We ran HSE06 on Br6MgRbSb (space group P312) and found that its theoretical largest eigenvalue gap in the neighborhood of the Fermi level is 3.794 eV and its theoretical E_LUMO − E_HOMO is 3.794 eV.